Relaxed structures from a DFT study of Se on S's site in free-standing monolayer PdS2 (pentagonal)

They can include metastable forms and reference structures, such as a clean host or a free molecule. Learned potentials proposed many of the starting structures, and made any amorphous part.

A slab (Pd60S119Se), relaxed in r2SCAN+rVV10:
180
Lattice="32.4444 0 0 0 27.6292 0 0 0 17" pbc="T T F"
S 9.683 1.226 7.714
S 15.089 1.228 7.695
S 20.497 1.23 7.701
S 25.905 1.23 7.733
S 2.682 3.99 7.733
S 8.09 3.991 7.703
S 13.496 3.993 7.692
S 18.903 3.993 7.697
S 24.31 3.992 7.717
S 29.717 3.998 7.747
S 4.276 6.754 7.692
S 9.685 6.756 7.686
S 15.091 6.757 7.692
S 20.497 6.757 7.705
S 25.903 6.757 7.72
S 31.306 6.759 7.721
S 2.681 9.522 7.684
S 8.091 9.522 7.682
S 13.497 9.521 7.693
S 18.903 9.519 7.707
S 24.308 9.518 7.714
S 29.713 9.519 7.712
S 4.275 12.286 7.687
S 9.684 12.286 7.696
S 15.091 12.284 7.706
S 20.496 12.281 7.713
S 25.901 12.281 7.712
S 31.307 12.282 7.698
S 2.682 15.049 7.705
S 13.495 15.047 7.714
S 18.901 15.044 7.714
S 24.307 15.043 7.713
S 29.714 15.044 7.711
S 8.09 15.05 7.712
S 4.276 17.815 7.741
S 9.681 17.812 7.735
S 15.088 17.808 7.719
S 20.495 17.806 7.712
S 25.902 17.805 7.715
S 31.31 17.804 7.724
S 13.492 20.569 7.725
S 18.901 20.569 7.709
S 24.309 20.569 7.715
S 29.719 20.566 7.744
S 9.676 23.332 7.749
S 15.086 23.331 7.712
S 20.496 23.331 7.705
S 25.905 23.331 7.725
S 13.493 26.094 7.71
S 18.902 26.095 7.699
S 24.31 26.095 7.717
S 4.282 1.222 7.762
S 31.299 1.247 7.793
S 2.681 20.574 7.775
S 8.084 20.572 7.758
S 4.266 23.34 7.821
S 31.318 23.314 7.775
S 8.083 26.093 7.754
S 29.738 26.09 7.804
S 2.667 26.101 7.88
Pd 18.347 0.619 8.344
Pd 10.24 3.383 8.347
Pd 15.644 3.382 8.34
Pd 7.537 6.148 8.337
Pd 12.942 6.146 8.337
Pd 18.347 6.145 8.347
Pd 4.831 8.91 8.329
Pd 10.238 8.909 8.333
Pd 15.644 8.908 8.345
Pd 2.127 11.673 8.334
Pd 7.535 11.672 8.335
Pd 12.941 11.671 8.347
Pd 7.54 0.622 8.388
Pd 12.943 0.62 8.351
Pd 23.752 0.619 8.363
Pd 29.15 0.624 8.411
Pd 4.836 3.386 8.374
Pd 21.049 3.382 8.35
Pd 26.455 3.385 8.378
Pd 31.863 3.402 8.403
Pd 23.753 6.145 8.361
Pd 2.13 6.152 8.353
Pd 29.159 6.15 8.38
Pd 21.05 8.908 8.357
Pd 26.457 8.91 8.364
Pd 31.866 8.913 8.351
Pd 18.347 11.67 8.357
Pd 23.753 11.67 8.361
Pd 29.16 11.671 8.356
Pd 4.83 14.434 8.351
Pd 10.237 14.435 8.358
Pd 15.644 14.434 8.36
Pd 21.05 14.433 8.361
Pd 26.456 14.432 8.359
Pd 31.865 14.431 8.35
Pd 2.126 17.193 8.374
Pd 7.534 17.196 8.38
Pd 12.94 17.196 8.37
Pd 18.347 17.196 8.361
Pd 23.753 17.195 8.361
Pd 29.16 17.193 8.367
Pd 31.864 19.947 8.398
Pd 4.83 19.959 8.415
Pd 10.237 19.961 8.39
Pd 15.643 19.96 8.364
Pd 21.049 19.958 8.357
Pd 26.455 19.955 8.369
Pd 7.534 22.722 8.417
Pd 12.941 22.723 8.372
Pd 18.347 22.722 8.353
Pd 23.753 22.721 8.362
Pd 29.159 22.712 8.398
Pd 10.238 25.486 8.382
Pd 15.644 25.485 8.351
Pd 21.049 25.484 8.351
Pd 26.454 25.482 8.379
Pd 2.158 0.636 8.51
Pd 2.122 22.712 8.461
Pd 31.86 25.442 8.507
Pd 4.83 25.488 8.465
S 10.798 0.013 9.011
S 16.199 0.01 8.991
S 21.601 0.008 8.999
S 27 0.005 9.037
S 6.989 2.782 9.015
S 12.389 2.775 8.991
S 17.792 2.771 8.99
S 23.195 2.771 9.007
S 28.597 2.778 9.038
S 5.389 5.544 8.994
S 10.793 5.537 8.984
S 16.197 5.534 8.988
S 21.602 5.534 9.001
S 27.008 5.54 9.022
S 32.427 5.556 9.021
S 1.576 8.307 8.987
S 6.98 8.302 8.976
S 12.385 8.298 8.983
S 17.791 8.296 8.997
S 23.197 8.297 9.007
S 28.606 8.305 9.015
S 5.385 11.061 8.977
S 10.791 11.059 8.987
S 16.197 11.059 8.999
S 21.604 11.059 9.007
S 27.012 11.063 9.007
S 32.424 11.064 8.989
S 1.572 13.82 8.991
S 6.978 13.819 8.995
S 12.385 13.82 9.003
S 17.792 13.822 9.007
S 23.198 13.822 9.008
S 28.606 13.822 9.004
S 5.385 16.579 9.021
S 10.793 16.583 9.019
S 16.199 16.585 9.011
S 21.604 16.586 9.007
S 27.01 16.582 9.01
S 32.42 16.576 9.011
S 1.567 19.334 9.048
S 6.981 19.342 9.049
S 12.389 19.347 9.024
S 17.793 19.349 9.007
S 23.197 19.348 9.007
S 28.6 19.34 9.025
S 10.797 22.113 9.036
S 16.2 22.113 9.006
S 21.603 22.111 9.003
S 27.004 22.105 9.025
S 12.391 24.877 9.016
S 17.793 24.876 8.996
S 23.195 24.874 9.006
S 5.401 0.022 9.069
S 1.58 2.807 9.068
S 5.393 22.104 9.085
S 32.411 22.087 9.076
S 6.991 24.877 9.069
S 28.59 24.862 9.055
S 1.568 24.846 9.159
Se 32.392 0.025 9.318

A slab (Pd24S47Se, charge -1, net moment 1 μB), relaxed in rev-vdW-DF2:
72
Lattice="16.3053 11.1023 0 -16.3053 11.1023 0 0 0 17" pbc="T T F"
S 2.69 4.011 7.738
S -6.578 6.793 7.737
S -1.139 6.796 7.747
S 4.293 6.781 7.666
S 9.734 6.789 7.691
S -8.173 9.555 7.73
S 2.688 9.566 7.704
S 8.137 9.562 7.682
S -12.006 12.326 7.726
S -6.573 12.337 7.708
S -1.135 12.339 7.725
S 4.293 12.339 7.681
S 9.731 12.346 7.718
S -8.167 15.107 7.689
S -2.737 15.116 7.748
S 2.689 15.119 7.742
S 8.134 15.113 7.722
S -1.146 1.264 7.792
S -2.739 4.027 7.782
S -2.741 9.568 7.76
S 13.587 9.566 7.805
S -1.126 17.877 7.753
S 4.285 17.895 7.758
S -13.629 9.572 7.863
Pd 7.572 6.172 8.327
Pd 4.845 8.938 8.334
Pd 7.568 11.722 8.343
Pd -0.585 3.419 8.434
Pd 4.853 3.389 8.364
Pd -8.737 6.171 8.382
Pd -3.306 6.188 8.416
Pd 2.141 6.176 8.368
Pd -11.459 8.942 8.439
Pd 10.289 8.949 8.364
Pd -6.015 8.954 8.394
Pd -0.582 8.953 8.399
Pd -8.73 11.724 8.367
Pd -3.304 11.733 8.39
Pd 2.138 11.721 8.364
Pd 12.99 11.737 8.416
Pd -6.014 14.501 8.364
Pd -0.583 14.491 8.404
Pd 4.845 14.489 8.373
Pd 10.288 14.507 8.393
Pd -3.304 17.277 8.39
Pd 2.133 17.263 8.433
Pd -14.135 11.738 8.506
Pd -0.589 20.007 8.51
S -5.463 5.561 9.047
S 5.416 5.559 8.98
S 1.584 8.338 9.027
S 7.017 8.33 8.987
S -10.877 11.114 9.045
S -5.46 11.115 9.029
S -0.015 11.115 9.041
S 5.411 11.099 8.982
S 10.835 11.104 9.03
S -9.279 13.889 9.015
S 1.577 13.874 9.044
S 7.016 13.874 9.023
S 5.416 16.645 9.037
S -5.465 16.659 9.009
S -3.864 2.79 9.083
S 1.586 2.812 9.091
S -0.009 5.581 9.063
S -9.279 8.329 9.055
S -3.856 8.346 9.081
S -3.859 13.889 9.058
S -0.027 16.643 9.077
S -3.871 19.429 9.074
S 1.573 19.402 9.156
Se 16.259 11.127 9.334

A slab (Pd60S119Se, charge -1, net moment 1 μB), relaxed in r2SCAN+rVV10:
180
Lattice="32.4444 0 0 0 27.6292 0 0 0 17" pbc="T T F"
S 20.498 1.228 7.63
S 18.899 3.991 7.629
S 15.083 6.753 7.648
S 20.496 6.753 7.626
S 18.899 9.516 7.621
S 24.313 9.515 7.642
S 15.084 12.281 7.644
S 20.496 12.28 7.618
S 25.909 12.279 7.648
S 18.9 15.043 7.62
S 24.314 15.043 7.634
S 20.498 17.806 7.619
S 18.901 20.57 7.627
S 20.499 23.332 7.626
S 18.9 26.096 7.632
S 15.082 1.227 7.66
S 25.914 1.227 7.703
S 13.485 3.991 7.676
S 24.315 3.99 7.665
S 9.677 6.752 7.711
S 25.91 6.752 7.676
S 31.313 6.753 7.746
S 2.682 9.518 7.725
S 8.083 9.518 7.712
S 13.487 9.518 7.659
S 29.72 9.515 7.702
S 4.277 12.283 7.721
S 9.678 12.283 7.698
S 31.316 12.28 7.699
S 2.684 15.049 7.733
S 8.084 15.049 7.724
S 13.488 15.045 7.665
S 29.723 15.045 7.692
S 9.676 17.813 7.731
S 15.084 17.808 7.654
S 25.913 17.806 7.656
S 31.32 17.806 7.729
S 13.486 20.571 7.686
S 24.317 20.571 7.65
S 29.728 20.569 7.745
S 15.082 23.332 7.664
S 25.917 23.331 7.684
S 13.485 26.096 7.692
S 24.318 26.096 7.667
S 4.28 1.22 7.843
S 9.675 1.225 7.75
S 31.308 1.244 7.845
S 2.682 3.987 7.806
S 8.081 3.989 7.756
S 29.724 3.993 7.768
S 4.276 6.749 7.752
S 4.278 17.816 7.774
S 2.683 20.577 7.821
S 8.08 20.575 7.781
S 9.671 23.334 7.767
S 31.328 23.317 7.809
S 8.076 26.095 7.804
S 29.747 26.091 7.831
S 4.267 23.343 7.882
S 2.667 26.102 7.958
Pd 12.942 0.62 8.343
Pd 18.348 0.619 8.28
Pd 23.753 0.618 8.308
Pd 15.642 3.382 8.298
Pd 21.047 3.382 8.281
Pd 12.941 6.146 8.321
Pd 18.347 6.145 8.274
Pd 23.752 6.144 8.296
Pd 10.237 8.908 8.342
Pd 15.642 8.908 8.288
Pd 21.048 8.908 8.271
Pd 26.455 8.91 8.317
Pd 12.941 11.671 8.311
Pd 18.348 11.67 8.269
Pd 23.754 11.67 8.279
Pd 29.161 11.671 8.331
Pd 10.239 14.434 8.347
Pd 15.644 14.434 8.288
Pd 21.05 14.433 8.264
Pd 26.457 14.432 8.3
Pd 12.942 17.196 8.327
Pd 18.349 17.196 8.272
Pd 23.756 17.196 8.281
Pd 29.162 17.193 8.346
Pd 15.644 19.96 8.299
Pd 21.05 19.958 8.27
Pd 26.457 19.955 8.323
Pd 12.942 22.723 8.347
Pd 18.35 22.722 8.279
Pd 23.756 22.722 8.297
Pd 15.643 25.485 8.305
Pd 21.049 25.484 8.279
Pd 7.538 0.622 8.447
Pd 29.149 0.623 8.43
Pd 4.836 3.385 8.448
Pd 10.238 3.383 8.374
Pd 26.453 3.385 8.353
Pd 7.534 6.148 8.386
Pd 29.157 6.149 8.379
Pd 2.127 6.152 8.409
Pd 4.831 8.909 8.377
Pd 31.865 8.912 8.369
Pd 2.127 11.672 8.363
Pd 7.534 11.671 8.359
Pd 4.832 14.433 8.378
Pd 31.867 14.43 8.354
Pd 2.127 17.193 8.403
Pd 7.534 17.196 8.395
Pd 31.867 19.947 8.418
Pd 10.239 19.961 8.385
Pd 29.16 22.713 8.401
Pd 10.238 25.486 8.402
Pd 26.455 25.482 8.354
Pd 31.863 3.402 8.453
Pd 4.833 19.959 8.453
Pd 2.122 22.712 8.517
Pd 7.534 22.722 8.454
Pd 4.831 25.488 8.535
Pd 2.154 0.637 8.588
Pd 31.86 25.442 8.557
S 16.204 0.01 8.944
S 21.597 0.008 8.93
S 17.795 2.772 8.927
S 23.19 2.772 8.945
S 16.201 5.536 8.935
S 21.598 5.536 8.926
S 17.795 8.298 8.919
S 23.193 8.299 8.929
S 16.202 11.061 8.927
S 21.601 11.062 8.914
S 17.798 13.823 8.917
S 23.197 13.823 8.918
S 16.205 16.586 8.933
S 21.603 16.586 8.913
S 17.799 19.348 8.923
S 23.195 19.346 8.927
S 16.205 22.112 8.943
S 21.601 22.111 8.922
S 17.798 24.874 8.929
S 23.192 24.873 8.941
S 10.805 0.013 9.031
S 26.989 0.006 9.023
S 12.397 2.776 8.99
S 28.586 2.78 9.044
S 10.799 5.54 8.999
S 26.996 5.543 8.996
S 1.57 8.311 9.027
S 6.984 8.306 9.019
S 12.393 8.301 8.967
S 28.597 8.308 8.994
S 5.386 11.064 9.013
S 10.798 11.062 8.98
S 27.004 11.065 8.957
S 32.417 11.067 9.002
S 1.569 13.822 9.012
S 6.984 13.821 9.016
S 12.395 13.822 8.967
S 28.6 13.823 8.969
S 5.388 16.579 9.048
S 10.801 16.584 9
S 27.003 16.582 8.959
S 32.415 16.576 9.023
S 12.399 19.346 8.991
S 28.594 19.339 9.003
S 10.805 22.111 9.034
S 26.996 22.104 8.995
S 12.399 24.875 9.004
S 5.403 0.022 9.145
S 1.574 2.809 9.138
S 6.992 2.784 9.078
S 5.389 5.547 9.058
S 32.418 5.56 9.066
S 1.566 19.332 9.08
S 6.988 19.34 9.073
S 5.396 22.102 9.135
S 32.404 22.085 9.115
S 6.996 24.874 9.12
S 28.581 24.86 9.058
S 1.563 24.842 9.224
Se 32.382 0.025 9.382
